Computed values

When AgMgTe3Y [P2_1/m] is calculated with r²SCAN+rVV10, the bulk modulus B is 48 GPa.